First-principles data

When C₁₀H₁₄Br₂ClN (P1̄) is calculated with r2SCAN+rVV10, the minimum H–N interatomic distance is 1.04 angstrom, the minimum C–H interatomic distance is 1.08 angstrom, the C–C nearest-neighbor distance is 1.39 angstrom, the minimum C–Br interatomic distance is 1.89 angstrom and the minimum H–Cl interatomic distance is 2.07 angstrom.

When Ba8BiSb3Br4 (R-3m) is calculated with r2SCAN+rVV10, the Sb quadrupolar coupling magnitude is 80.0 MHz and the frequency of the uppermost Sb NQR line is 24.0 MHz.

When Au₆InSn (I4/mmm) is calculated with r²SCAN, the intensity reflection coefficient at 450 nm is 62 %, the intensity reflection coefficient at 550 nm is 67 %, the intensity reflection coefficient at 633 nm is 74 % and the intensity reflection coefficient at 650 nm is 75 %.

When Pd₇ZnP₂ (I4/mmm) is calculated with r²SCAN, the imaginary part of the interband dielectric function at 0.5 eV is 52, the imaginary part of the interband dielectric function at 0.75 eV is 25, the imaginary part of the interband dielectric function at 1 eV is 30, the imaginary part of the interband dielectric function at 1.25 eV is 30, the imaginary part of the interband dielectric function at 1.5 eV is 28 and the imaginary part of the interband dielectric function at 2 eV is 18.

When Cs3La(AsO4)2 (P-3m1) is calculated with r²SCAN, the n-type DOS effective mass is 0.48 m₀, the conduction-band effective DOS at 300 K is 8.4e+18 per cm³, the energy difference between the first and second conduction bands is 0.66 eV, the valence-band hole effective mass is 15 m₀, the valence-band density-of-states effective mass is 22 m₀ and the effective valence band density of states (300 K) is 2.6e+21 per cm³.

We ran r2SCAN+rVV10 shifted to the HSE06 gap on C₁₄H₁₀CdN₆O₆ (C2/c) and found that its refractive index nb at 589 nm is 1.72, its n at 589 nm along the indicatrix axis 4° from the crystallographic c axis is 1.77 and its refractive index at 589 nm nearly normal to the bc plane is 2.19.

We ran r2SCAN+rVV10 on Ba₂N₂S (C2/c) and found that its ΔHf is -1.4 eV per atom.

We ran r²SCAN on Li₂Ba₂US₅ (C2/m) and found that its EFG tensor eigenvalue Vzz for Li is 0.098 ×10²¹ V/m², its EFG asymmetry (Li) is 0.73, its Li quadrupolar coupling magnitude is 0.095 MHz, its frequency of the uppermost Li NQR line is 0.052 MHz, its EFG tensor eigenvalue Vzz for Ba is 7.28 ×10²¹ V/m² and its EFG asymmetry (Ba) is 0.55.

We ran r²SCAN on ScZr₂Ru₂ (Cmcm) and found that its real permittivity ε′ at 633 nm is 2.5 and its imaginary dielectric function ε2(633 nm) is 23.

When YTi₂ (Cmcm) is calculated with r²SCAN, the highest spin moment in any atom-centred sphere is 0.78 μ_B, the average spin splitting in the highest 1 eV of occupied states is 0.047 eV, the mean spin splitting ⟨ΔEs⟩ of the empty bands (lowest 1 eV) is 0.085 eV, the highest degree of spin polarisation of an electric current is 13 % and the energy of the most stable non-altermagnetic spin configuration with respect to the most stable altermagnetic one is 7.6 meV per magnetic atom.

We ran r²SCAN on BaSr₂CaCu (P4/mmm) and found that its occupation n_5p per Ba atom is 6.0, its DOS-weighted average of E − EF over occupied Ba 5p states is -14.79 eV, its occupation n_3d per Cu atom is 9.9 and its DOS-weighted average of E − EF over occupied Cu 3d states is -3.02 eV.

When AlVMoO₇ (Pnma) is calculated with r²SCAN, the K/G is 2.16, the speed of sound (longitudinal) is 6.48 km/s, the transverse speed of sound is 3.47 km/s, the average speed of sound is 3.87 km/s, the Debye temperature TD is 478 K and the minimum phonon thermal conductivity is 1.3 W m-1 K-1.

We ran r2SCAN+rVV10 on CrTiS4 (P2/m) and found that its minimum Cr–S interatomic distance is 2.37 angstrom and its minimum Ti–S interatomic distance is 2.39 angstrom.

We ran r²SCAN on Sc4Ir7Ga6 (Im-3m) and found that its real permittivity ε′ at 633 nm is 11 and its imaginary dielectric function ε2(633 nm) is 12.

When NaPa2UO8 (F222) is calculated with r²SCAN, the Bader volume averaged over Na sites is 7.4 Å^3, the Bader volume averaged over Pa sites is 15.0 Å^3, the Bader volume averaged over U sites is 14.9 Å^3 and the Bader volume averaged over O sites is 12.7 Å^3.

We ran r²SCAN on SrLaRhO4 (I4mm) and found that its wavelength at the reflectance minimum is 410 nm and its reflectance at the dip is 16 %.

When Rb₂TcF₆ (P3̄m1) is calculated with r²SCAN, the E_above_hull is 0.0 meV atom⁻¹, the E_coh is 4.32 eV per atom and the mass per unit volume is 4.31 g/cm³.

When MoBi₂S (C2/m) is calculated with r2SCAN+rVV10, the ⟨ε2^inter⟩ (800–2500 nm) is 19.

We ran r2SCAN+rVV10 on Ca₃SbP (Pnma) and found that its conduction-band effective mass is 0.88 m₀.

We ran r2SCAN shifted to the HSE06 gap on Li₂Ca₂IrO₆ (C2/m) and found that its RI (long-wavelength limit) is 2.12, its electronic contribution to the dielectric constant is 4.49, its 589 nm refractive index is 2.35, its birefringence in the long-wavelength limit is 0.163, its birefringence (λ = 589 nm) is 0.251 and its energy at which direct absorption first reaches 1 per micrometre is 2.35 eV.

We ran r²SCAN on ordered LaIn₁.₅Al₀.₅ (Fmmm) and found that its N(EF) is 0.49 per eV per atom.

When Ba3MnTi2O9 (P-3m1) is calculated with r2SCAN+U, the electron effective mass in the ab plane is 1.5 m₀ and the electron effective mass along c is 1.5 m₀.

We ran r²SCAN on YbCo2Si2 (I4/mmm) and found that its product of resistivity and electron mean free path along the least favourable axis is 18.2 ×10⁻¹⁶ Ω m² and its spin polarization of the current is 44 %.

When (ClO2)SbF6 (P2/c) is calculated with r2SCAN+rVV10, the elastic stiffness C46 is -2.4 GPa.